DFT results

compound & system & method & remark & result \\
\hline
reaction Ru(C2H5)Cp(CO)2* → RuCp(CO)2* + C2H5* on Ru(0001) & - & RPBE//rev-vdW-DF2 & this method puts whole depositions too far uphill & reaction energy (each species adsorbed separately) -1.17 eV \\
low-density a-InGaZnO4 model with ρ = 4.75 g·cm⁻³ & O atom (neighbours Zn at 1.83 Å (which has 3 O), In at 2.15 Å (6 O), In at 2.20 Å (6 O)), non-defective cell, melt-quench realization 8 & LAK ΔSCF on r²SCAN geometries & not checked against measurements; a learned potential made the glass & core-level O 1s binding-energy shift (relative to its element's mean in the defect-free film) -0.91 eV \\
gas-phase reaction ScCp2F → ScCp2 + F & - & r²SCAN-D4//PBE0-D3(BJ) & not checked against measurements & bond dissociation enthalpy at 298 K 625.8 kJ/mol \\
amorphous In-Ga-Zn oxide (In:Ga:Zn = 10:1:1) & O atom (bonded to 3 In; to 4 In without the defect; 3.90 Å from the defect) at an O vacancy holding one H (charge -1; as H on metal; the missing O was bonded to 2 In and 1 Ga; nearest metals Ga at 2.0 Å, In at 2.7 Å, In at 3.0 Å, In at 3.1 Å and In at 3.4 Å) & LAK on r²SCAN geometries & such values missed their lab check; a learned potential made the glass; it may ionize in a larger cell; metals trap two of the electrons, and in HSE06 such forms are almost never as stable as charge +1; includes a lasting rearrangement of the glass & quadrupole coupling C_Q of ¹⁷O 5.82 MHz \\